Simulation summary

MS-B86bl predicts that Ir2 Mo1 Ta1 [I-4m2, no. 119] (in the unit cell of TaFeIr2) has a density of states within about 0.2 eV of the Fermi level of 0.760 states/eV per atom and a mean Fermi velocity of 4.517 10⁵ m/s.
WC predicts that CaAg2Ga3 [P6/mmm] has a density of states within about 0.2 eV of the Fermi level of 0.278 states/eV per atom.
AM05 gives Co3 N1 [P6322, no. 182] (-0.75% (11-20) biaxial strain) a density of states within about 0.2 eV of the Fermi level of 1.219 states/eV per atom, a spin polarisation near the Fermi level of -42.02 % and a largest spin moment on one atom of 0.832 μB.
DFT-PBEsol gives Au1 Ti2 Zn1 [I4/mmm, no. 139] a density of states within about 0.2 eV of the Fermi level of 1.114 states/eV per atom, a mean Fermi velocity of 3.867 10⁵ m/s, a shear modulus (Hill average) of 40.21 GPa, a Young's modulus (Hill average) of 110.2 GPa, an elastic constant C11 of 175.4 GPa and an elastic constant C12 of 112.2 GPa.
MS-PBEl predicts that Zr4AuCu [I422] has a density of states within about 0.2 eV of the Fermi level of 1.316 states/eV per atom.
DFT-r2SCAN predicts that Bi1 Ga4 N1 P2 [Pmm2, no. 25] has a density of states within about 0.2 eV of the Fermi level of 0.201 states/eV per atom.
vdW-DF-cx predicts that MgPtPd2 [P4/mmm] (-2% biaxial strain in the (001) plane) has a density of states within about 0.2 eV of the Fermi level of 0.981 states/eV per atom, a mean Fermi velocity of 3.798 10⁵ m/s and a mean in-plane stress, positive in tension of -3.115 GPa.
DFT-HSE06 predicts that Ag1 Au1 In1 [P4/nmm, no. 129] has a density of states within about 0.2 eV of the Fermi level of 0.280 states/eV per atom.
vdW-DF-C09 predicts that ordered BaGe1.5Sn0.5 [Pmm2, no. 25] has a density of states within about 0.2 eV of the Fermi level of 0.434 states/eV per atom.
DFT (LDA) gives Pt [Cmcm] a density of states within about 0.2 eV of the Fermi level of 1.819 states/eV per atom, a mean Fermi velocity of 3.874 10⁵ m/s and an energy relative to the fcc structure of 63.39 meV/atom.
DFT-HSE06 gives Ga2NSb [Cm] a density of states within about 0.2 eV of the Fermi level of 0.146 states/eV per atom.
r2SCAN+SOC predicts that Cu2 Ga4 Sc1 [R-3m, no. 166] has a density of states within about 0.2 eV of the Fermi level of 0.263 states/eV per atom.